Calculated properties

| Formula | Symmetry | System | Functional | Remark | Result | experiment |
|---|---|---|---|---|---|---|
| Ge2NBr | Pmn2_1, orthorhombic | - | optB88-vdW | doubtful: it includes the strain energy of another functional's geometry | formation energy -0.30 eV/atom | - |
| Mg2Hg | Pnma, orthorhombic | Hg-site Al (AlHg), 1 in 8 | PBEsol | - | near-Fermi-level density of states (DOS, window half-width ≈ 0.4 eV) 0.346 states/eV per atom | - |
| NiPb3P4(100) slab | I-42m, tetragonal | 11.9 Å film | r2SCAN | - | computed E_g 0.00 eV | - |
| Tl3Br2I(11-20) slab | P-6m2, hexagonal | 4.5 Å film | PBEsol | - | electron affinity χ 2.68 eV | - |
| TaSnTe4 | P2/m | - | PBE+D3(BJ) | - | near-Fermi-level density of states (DOS, window half-width ≈ 0.2 eV) 0.425 states/eV per atom | - |
| NiSi2 | Immm, orthorhombic | Si-site As (AsSi), under +2% of biaxial strain in the (110) plane, 1 in 16 | PBEsol | - | lattice parameter a 3.787 angstrom; lattice parameter b 3.887 angstrom; c 5.497 angstrom; average of the 4 shortest interatomic distances from the doping site 2.415 angstrom; relative change in mean atomic volume 1.026 % | - |
| GeTe | Ibam, orthorhombic | atomically thin sheet, 1 layer | HSE06 | - | computed E_g 0.53 eV | bulk GeTe (amorphous): optical gap = 0.7 eV (298 K, Tauc extrapolation, optical absorption) |
| ZrTiSi2(100) slab | Pmn2_1, orthorhombic | 7.4 Å film | PBEsol | - | γ_surf 2.09 J/m2 | - |
| Ge3Si3N8 | R3, rhombohedral | neutral vacant Si site (VSi), 28-atom cell | AM05 | - | net μ_spin per cell 3.999 Bohr magnetons; maximum local spin moment 0.490 Bohr magnetons | - |
| Pt2PdNiSi4 | Pm, monoclinic | Ni-site Cu (CuNi), 1 in 4 | MACE-MPA-0 (machine-learned potential) | - | substitutional energy 1.23 eV | - |
| tetragonal Mn2As | - | As-site Bi (BiAs), 1 in 8 | r2SCAN | - | near-Fermi-level density of states (DOS, window half-width ≈ 0.4 eV) 0.568 states/eV per atom; DOS spin polarization near E_F -21.08 %; net μ_spin per cell 60.59 Bohr magnetons; maximum local spin moment 4.008 Bohr magnetons | - |
| rock-salt LiF | - | F-site H (HF), 1 in 27 | r2SCAN | - | lattice parameter a 3.992 angstrom; average of the 6 shortest interatomic distances from the doping site 2.003 angstrom; relative change in mean atomic volume 0.107 % | - |
| Ta2PdS6 | C2/m, monoclinic | neutral antisite Pd on the Ta sublattice (PdTa), 27-atom cell, from the pure elements | rev-vdW-DF2 | doubtful: it includes the strain energy of another functional's geometry | formation energy E_f 4.49 eV | - |
| GeBiSbSe4 | R3m, rhombohedral | atomically thin sheet, 1 layer | rev-vdW-DF2 | doubtful: the gap is so narrow that the bands may be crossed or inverted | computed minimum direct band gap 0.403 eV | - |
| Ni2In3(0001) slab | P-3m1, trigonal | 15.8 Å film | PBEsol | - | workfunction 4.27 eV | - |
| TaWS4 | P-3m1, trigonal | neutral antisite S on the W sublattice (SW), 36-atom cell | PBE+D3(BJ) | - | mean radial shift ⟨Δr⟩ of the defect's first neighbours (negative if inward) 0.089 angstrom; max. displacement of host atoms 0.154 angstrom | - |